First-principles data

Q: What does DFT-PBEsol give for hexagonal BaPdO<sub>3</sub>(11-20) surface in P6<sub>3</sub>mc, #186 (5.7 Å thick)?
A: The electron affinity χ is 3.29 eV.

Task: estimate the vdW-DF-cx result for orthorhombic Cd<sub>4</sub>HgS<sub>4</sub>Te(100) surface in Imm2, #44 (6.4 Å thick).
Answer: electron affinity χ 3.96 eV

Q: What does DFT-r2SCAN give for orthorhombic K<sub>2</sub>TlBr<sub>3</sub>(001) surface in Immm, #71 (13.9 Å thick)?
A: The electron affinity χ is 1.20 eV.

Task: estimate the r2SCAN+D3(BJ)-ATM result for the (110) surface of Bi2Si2O7 in C2/m (16.7 Å film).
Answer: electron affinity χ 3.59 eV

Q: What does DFT-r2SCAN give for a (100) film of AgZn2GaS4 (about 11 Å thick ({110} on the underlying tetragonal axes), with Se for the outermost S)?
A: The electron affinity χ is 4.43 eV.

Task: estimate the HISS result for a sheet of Sn4GeS4Se6 in Cm (2 layers).
Answer: electron affinity χ 5.39 eV

Q: What does DFT-HSE06 give for orthorhombic Lu<sub>2</sub>Te<sub>3</sub>(001) surface in Fddd, #70 (12.6 Å thick)?
A: The electron affinity χ is 3.64 eV.

Q: What does r2SCAN+D3(BJ)-ATM give for trigonal Al<sub>3</sub>BN<sub>2</sub>P<sub>2</sub>(11-20) surface in P3m1, #156 (4.9 Å thick)?
A: The electron affinity χ is 3.69 eV.

Q: What does DFT-HSE06 give for tetragonal YScInN<sub>3</sub>(100) surface in P4/nmm, #129 (8.3 Å thick)?
A: The electron affinity χ is 3.31 eV.

Task: estimate the DFT-HSE06 result for orthorhombic Rb<sub>2</sub>MgHF<sub>3</sub>(100) surface in Immm, #71 (8.1 Å thick).
Answer: electron affinity χ 0.59 eV

Task: estimate the optB88-vdW result for trigonal BaSrZn<sub>2</sub>Sn<sub>2</sub>(11-20) surface in P-3m1, #164 (4.6 Å thick).
Answer: electron affinity χ 3.01 eV

Q: What does DFT-r2SCAN give for trigonal BeZn<sub>2</sub>Se<sub>2</sub>Te(11-20) surface in P3m1, #156 (6.0 Å thick)?
A: The electron affinity χ is 3.66 eV.